Computed values

| compound | symmetry | case | method | remark | result |
|---|---|---|---|---|---|
| FeSi15(CN2)8N16 | P1 | - | r²SCAN | the magnetic order is undecided | largest atomic moment 3.06 μB; magnetisation 0.06 T; lead of parallel spins over the best other order 0.0 meV per magnetic atom |
| Zn2SeS | P-4m2 | - | DD-RSH-CAM with spin-orbit coupling | - | calculated excess of the least direct gap over the band gap by DD-RSH-CAM 0.00 eV |
| Zn4TeSe3 | Pmm2 | (0 1 0) surface plane, slab: large | the study of adsorption in HSE06 (starting from r2SCAN+rVV10's structures) | - | adsorption energy of CO by HSE06 -0.34 eV |
| bismuth orthoborate (BiBO3) | P21/c | - | HSE06 with spin-orbit coupling where it matters, at 300 K | - | density-of-states mass of the electrons in HSE06 6.62 mₑ |
| LuPt2B | P6222 | (11-21) surface plane | r²SCAN | - | surface energy 1.8 J/m2 |
| Zn3Te2Se | Cc | interstitial Li | r2SCAN+rVV10 | may include the filling of a band | binding energy of one added Li atom -0.71 eV; voltage for one added Li atom -0.71 V |
| CuSi2Sb3 | Cc | (1 1 0) surface plane | r²SCAN | - | surface energy 0.7 J/m2 |
| Ca3LaP3 | R3c | - | r²SCAN | - | magnetic moment 0.0 μB/atom |